Calculations on Ru(C2H5)Cp(CO)2* → Ru(CH3CH)Cp(CO)2* + H* on Ru(10$\bar{1}$5) precovered with 8.9 CO per nm² (slab cell with a surface area of 1.69 nm²) with harmonic transition-state theory on RPBE//rev-vdW-DF2 (remark: any barrier to entering the layer is left out; may be too fast, as any rise to the separated fragments isn't counted) yield a base-10 logarithm of the reaction probability per incident gas molecule at 300 °C, if not blocked by the layer of -26.0. With harmonic transition-state theory on optB88-vdW//rev-vdW-DF2, we obtain for SiH$_4$(ads) → SiH$_3$(ads) + H(ads) on Si-terminated tetragonal MoSi$_2$(112), CO-precovered at 9.7 nm⁻² (slab cell with a surface area of 1.24 nm²) (remark: the same calculation in rev-vdW-DF2 missed its lab check on clean surfaces' barriers; the layer has a lower arrangement that the search missed; the surface itself rearranges; may include a further rebuilding of the surface) a base-10 logarithm of the reaction probability per incident gas molecule at 300 °C, if not blocked by the layer of -27.1. With harmonic transition-state theory on r2SCAN+rVV10//rev-vdW-DF2, we obtain for the reaction MoI4* → MoI3* + I* on Mo(110) precovered with 10.7 H per nm² (1.12 nm² cell) (remark: the same calculation in rev-vdW-DF2 missed its lab check on clean surfaces' barriers; the barrier may be too high, as the path starts above the reactants' lowest state; any barrier to entering the layer is left out; may be too fast, as any rise to the separated fragments isn't counted) a base-10 logarithm of the reaction probability per incident gas molecule at 300 °C, if not blocked by the layer of 0.0. Calculations on the reaction Ir(EtCp)(chd)* → Ir(EtCp)* + chd* on Ir(111) precovered with 3.7 NH per nm² (1.61 nm² cell, chd: 1,3-cyclohexadiene) with harmonic transition-state theory on RPBE//rev-vdW-DF2 (remark: the layer has a lower arrangement that the search missed; the search may have missed a lower arrangement of the layer; DFT didn't follow the whole path; may be too fast, as any rise to the separated fragments isn't counted) yield a base-10 logarithm of the reaction probability per incident gas molecule at 300 °C, if not blocked by the layer of -21.7. Calculations on the elementary step RhCl3* → RhCl2* + Cl* on RhAl(110) (Al/Rh termination, CH3 precoverage 7.9 nm⁻²) (1.01 nm² of surface per periodic cell) with harmonic transition-state theory on optB88-vdW//rev-vdW-DF2 (remark: the same calculation in rev-vdW-DF2 missed its lab check on clean surfaces' barriers; any barrier to entering the layer is left out; may be too fast, as any rise to the separated fragments isn't counted) yield a base-10 logarithm of the reaction probability per incident gas molecule at 300 °C, if not blocked by the layer of 0.0. With harmonic transition-state theory on rev-vdW-DF2, we obtain for Rh(acac)3* → Rh(CH$_3$C(O)CHC(CH$_2$)O)(acac)2* + H* (acac = acetylacetonate) on Rh(211) with a preadsorbed H layer of 10.1 per nm² (1.78 nm² cell, acac: acetylacetonate) (remark: this method missed its lab check on clean surfaces' barriers; any barrier to entering the layer is left out; may be too fast, as any rise to the separated fragments isn't counted) a base-10 logarithm of the reaction probability per incident gas molecule at 300 °C, if not blocked by the layer of 0.0. Calculations on SiH$_2$I$_2$* → SiH$_2$I* + I* on the Si-terminated Mo$_3$Si(110) surface with 3.0 CO/nm² preadsorbed (slab cell with a surface area of 1.35 nm²) with harmonic transition-state theory on RPBE//rev-vdW-DF2 yield a base-10 logarithm of the reaction probability per incident gas molecule at 300 °C, if not blocked by the layer of -0.3. Calculations on SiH$_3$CH$_3$* → SiH$_2$CH$_3$* + H* on the Si-terminated NbSi$_2$(10$\bar{1}$2) surface with 3.9 N(CH$_3$)$_2$/nm² preadsorbed (slab cell with a surface area of 1.53 nm²) with harmonic transition-state theory on RPBE//rev-vdW-DF2 (remark: the layer rearranges into a higher form than its reference, and a lower one may exist; any barrier to entering the layer is left out) yield a base-10 logarithm of the reaction probability per incident gas molecule at 300 °C, if not blocked by the layer of -13.6.